Task: estimate the rev-vdW-DF2 result for AlHI2 adsorbed on the Al/Rh-terminated RhAl(110) surface (remark: a bond is so stretched that an adsorbate may be little more than its pieces; some starts fell apart, so it may be short-lived).
Answer: shortest interfacial Al–Rh bond, adsorbate Al to surface Rh 2.45 Å, shortest bond between an Al atom of the adsorbate and an Al atom of the surface 2.88 Å, shortest interfacial I–Rh bond, adsorbate I to surface Rh 2.76 Å, shortest interfacial I–Al bond, adsorbate I to surface Al 3.01 Å and Al-H bond length of the adsorbed species 1.58 Å

Q: What does DFT-r2SCAN give for an In atom (bonded to 6 O; 3.71 Å from the defect) at an O vacancy holding one H (charge -1; as H on metal; the missing O was bonded to 2 In and 2 Ga; nearest metals Ga at 2.0 Å, In at 2.2 Å, In at 2.4 Å, Ga at 2.5 Å and Ga at 3.3 Å) in amorphous In-Ga mixed oxide with a molar In-to-Ga ratio of 3:1 (remark: such values missed their lab check, which had only other elements; a learned potential made the glass; it may ionize in a larger cell; metals trap two of the electrons, and in HSE06 such forms are almost never as stable as charge +1; includes a lasting rearrangement of the glass)?
A: The ¹¹⁵In nuclear quadrupole coupling constant (C_Q) is 173 MHz and the η (EFG) is 0.21.